NbPt intermetallic (Pmma), [010], [001] shear strain component = +5.4%; r2SCAN; average nearest-neighbor distance 2.760 Å; shortest Pt–neighbor distance in the first coordination shell 2.760 Å; maximum first-shell Pt–neighbour separation r_max 3.010 Å
InBrI2 (Cm); AFQMC; cohesive energy (E_coh) 2.409 eV per atom
NaSbO2 (C2/c); PBEsol (remark: doubtful); static k value 15.2
tin zinc nitride (Sn2ZnN) (C2/m); PET-MAD-S 1.6 (machine-learned potential); lowest optical phonon frequency at Γ (imaginary shown as negative) -293.5 1/cm